compound	case	functional	remark	ΔE of dissociation at 0 K [eV]
gas-phase dissociation La(tBu)Cl2⁻ → La(tBu)Cl + Cl⁻	-	ωB97M-V//ωB97X-D3(BJ)	not checked against measurements	2.82
gas-phase dissociation TiCpCl2⁺ → TiCpCl⁺ + Cl	-	ωB97M-V//ωB97X-D3(BJ)	not checked against measurements	3.27
gas-phase dissociation Si(OH)(OEt)3⁺ → Si(OEt)3 + OH⁺	-	ωB97M-V//ωB97X-D3(BJ)	not checked against measurements	9.51
the gas-phase dissociation Al(OiPr)3⁻ → Al(OiPr)2⁻ + OiPr	-	ωB97M-V//ωB97X-D3(BJ)	not checked against measurements	3.45
gas-phase dissociation OSiMe3⁺ (rearranged) → SiMe3⁺ + O	parent molecule: trimethylsiloxyl radical	ωB97M-V//ωB97X-D3(BJ)	not checked against measurements	5.16
Cl⁻ formation from gas-phase WF2Cl2⁻ by neutral loss of WF2Cl	-	ωB97M-V//ωB97X-D3(BJ)	not checked against measurements	2.76
gas-phase dissociation HfF2(NMe2)⁻ → HfF(NMe2)⁻ + F	-	ωB97M-V//ωB97X-D3(BJ)	not checked against measurements	7.10
gas-phase dissociation Ga(NMe2)⁺ → Ga + NMe2⁺	-	ωB97M-V//ωB97X-D3(BJ)	not checked against measurements; a ground state's spin is unsure; the ion is taken intact, though it has a lower isomer	4.52